Task: estimate the PET-OMat-S (machine-learned potential) result for PtNi3Al4 [P4/mmm].
Answer: E_form -0.72 eV/atom

Task: estimate the PET-OMat-S (machine-learned potential) result for ferruccite (NaBF4) [Cmcm] (-1% biaxial strain in the (001) plane).
Answer: energy relative to the unstrained structure 0.447 meV per atom and mean in-plane normal stress in the tension-positive convention -0.581 GPa

Q: What does GGA-PBE give for Li₂O₄PbTi [I-4m2] (under an applied pressure of 6 GPa)?
A: The relative volume variation is -4.901 %.

Q: What does GGA-PBE give for LiAg2Cd [Fm-3m]?
A: The bulk modulus B_0 is 60 GPa.